First-principles data

Calculations on oxygen vacancy in amorphous In–Ga–Zn–O (In:Ga:Zn = 3:1:2) (sample #4, 168 atoms) with HSE06 + transition-state theory with r2SCAN prefactors (remark: a learned potential made the glass; not checked against measurements; corrected for the glass's own relaxation) yield a trap-limited defect diffusivity at 100 °C as log10(D in cm²/s), E_F at the CBM, trapping in charge state 0 of -24.3, a trap-limited defect diffusivity at 200 °C as log10(D in cm²/s), E_F at the CBM, trapping in charge state 0 of -19.3, a trap-limited defect diffusivity at 300 °C as log10(D in cm²/s), E_F at the CBM, trapping in charge state 0 of -16.0 and a trap-limited defect diffusivity at 400 °C as log10(D in cm²/s), E_F at the CBM, trapping in charge state 0 of -13.7.

With HSE06, we obtain for Y incorporated on the Mo sublattice (YMo) in 2H-MoSe2 (remark: the carriers may be the host's own; not checked against measurements) a zero-phonon line for electron capture in charge state 0 of 1.12 eV, a Franck–Condon shift for electron capture at charge 0 of 0.03 eV, a photoluminescence peak energy for radiative recombination of a conduction-band electron with the defect in charge state 0 of 1.09 eV and a PL band width W(300 K) for electron capture by the 0 state of 0.09 eV.

With r2SCAN+rVV10 on rescaled r2SCAN geometries, we obtain for He in an interstitial position (He_i) in orthorhombic TiSi2 in Fddd (lowest-energy site, relative to He gas) (remark: not checked against measurements) a dissolution energy neglecting zero-point vibrations of 3.97 eV and a solution energy with zero-point vibrational energy (ZPVE) evaluated at the r2SCAN level of 4.08 eV.

Calculations on the initial uptake of HfCl4 after the inhibitor butanethiol (100 Pa; a layer with a one-molecule gap in each cell wherever it stays) on natively oxidized Cu (modeled by Cu2O(100), 5.6 μ-OH/nm²) vs amorphous SiO2 (4.1 OH/nm²) (precursor gas at 10 Pa) with transition-state theory on optB88-vdW//r2SCAN+rVV10 (no better than guessing on published processes) (remark: r2SCAN+rVV10 missed its lab check on sticking probabilities; first steps on ideal surfaces, not a film's selectivity; one patch of a glass that a learned potential made; the limits are for a further step that takes 1 s or no time; the slab has a lower form; this approach missed its lab check on selectivity) yield a lower limit of log10(uptake rate on oxidized Cu / uptake rate on SiO2) at 150 °C of -12.5, a lower limit of log10(uptake rate on oxidized Cu / uptake rate on SiO2) at 250 °C of -10.9, a lower limit of log10(uptake rate on oxidized Cu / uptake rate on SiO2) at 350 °C of -9.8, a log10(r_ox-Cu/r_SiO2) upper bound (150 °C) of -10.6, a log10(r_ox-Cu/r_SiO2) upper bound (250 °C) of -9.4 and a log10(r_ox-Cu/r_SiO2) upper bound (350 °C) of -8.5.

With harmonic transition-state theory on r2SCAN+rVV10//rev-vdW-DF2, we obtain for the reaction CH2CHCHCCH2* → CH2CCHCCH2* + H* on Mo(111) (remark: the same calculation in rev-vdW-DF2 missed its lab check on barriers) a 200 °C forward rate constant, log10(k/s⁻¹) of 9.4, a 300 °C forward rate constant, log10(k/s⁻¹) of 10.0, a 400 °C forward rate constant, log10(k/s⁻¹) of 10.5, a log10 k_b (s⁻¹ per site, unit coverages) at 300 °C of 6.8 and a log10 of the reactive sticking probability at 300 °C of 0.0.

With PBEsol, we obtain for a single rhodium adatom on the chlorine-terminated (111) surface of silicon (one chlorine atom per top-layer atom) (remark: the same calculation in r2SCAN+rVV10 missed its lab check on metal adatoms; the adatom is metastable, as it's lower once it enters or rearranges the surface; it lies within the top layers, so is no ordinary adatom) an adsorption energy referenced to the isolated gas-phase atom (negative if bound) of -5.053 eV.

Calculations on the reaction O-H* + HfCl4 → O-HfCl3* + HCl at a full inhibitor layer of ethanol (bound by EtOH + OH* → C2H5O* + H2O; 5.6 per nm²), less one molecule per cell, on Cu2O(100) with 5.6 bridging OH per nm² (a model of copper's native oxide) (1.43 nm² cell) with r2SCAN+rVV10 yield a TS bond length of the reacting H–Cl pair of 1.38 Å, a TS bond length of the reacting Hf–O pair of 1.96 Å, a TS bond length of the reacting O–H pair of 1.58 Å and a TS bond length of the reacting Hf–Cl pair of 2.78 Å.

With harmonic transition-state theory on r2SCAN+rVV10//rev-vdW-DF2, we obtain for the reaction cyclo[C(CH3)(NCH3)N(CH3)Si]* → SiN(C(CH3)(NCH3))(CH3)* on Ru(10-11) (remark: the same calculation in rev-vdW-DF2 missed its lab check on barriers; DFT didn't follow the whole path) a common logarithm of the rate constant of the back reaction in s⁻¹ at 300 °C of 4.7.